crystal, space group, case, theory, result
Cu3Hf2Sc, P4/mmm, with the lattice vectors of ScHf2Rh3, r2SCAN+SOC, average DOS within approximately ±0.2 eV of the Fermi level 1.067 states/eV per atom
Sc3As2S, P-3m1, +2.4% (0001) biaxial strain, DFT-LDA, average DOS within approximately ±0.2 eV of the Fermi level 0.338 states/eV per atom; total energy per atom referenced to zero strain 11.59 meV per atom; mean in-plane stress σ_∥ (positive = tensile) 4.081 GPa
Sn2GaZnBa, I-4m2, -, DFT (PBEsol), average DOS within approximately ±0.2 eV of the Fermi level 0.239 states/eV per atom; isotropic shear modulus μ (Hill approximation) 23.23 GPa; Hill-averaged Young's modulus 59.94 GPa; C11 72.82 GPa; C12 40.17 GPa; C13 31.43 GPa
hafnium monosilicide, Cmcm, -, DFT-LDA, average DOS within approximately ±0.2 eV of the Fermi level 0.259 states/eV per atom
Sc3InO, Pm-3m, -, LDA+U+SOC, average DOS within approximately ±0.2 eV of the Fermi level 0.663 states/eV per atom
BiSnInAu3, R3, shear strain of +5.4% between the [11-20] and [1-100] directions, HSE06 hybrid DFT, average DOS within approximately ±0.2 eV of the Fermi level 0.333 states/eV per atom; total energy per atom referenced to zero strain 1.135 meV per atom; shear stress component 0.281 GPa
Hf2Se3Te, P3m1, -0.75% uniaxial strain along [1-100], HSE06+D3(BJ), average DOS within approximately ±0.2 eV of the Fermi level 0.118 states/eV per atom; total energy per atom referenced to zero strain 0.439 meV per atom; applied uniaxial stress (σ > 0 for tension) -0.826 GPa
Fe3MoSi2, P4/mmm, -, r2SCAN meta-GGA, average DOS within approximately ±0.2 eV of the Fermi level 0.443 states/eV per atom
ReMoTiS6, Cm, under 1.5 GPa, r2SCAN+rVV10, average DOS within approximately ±0.2 eV of the Fermi level 0.174 states/eV per atom
Ni2YGeP, I4mm, with the lattice vectors of YRu2GeP, HSE12s, average DOS within approximately ±0.2 eV of the Fermi level 0.326 states/eV per atom
HgPt2La2, Immm, with the lattice vectors of La2Pt2Zn, DFT (PBEsol), average DOS within approximately ±0.2 eV of the Fermi level 0.695 states/eV per atom
ZnIrLaY, F-43m, -, LAK, average DOS within approximately ±0.2 eV of the Fermi level 0.514 states/eV per atom; avg. Fermi velocity v_F 5.981 10⁵ m/s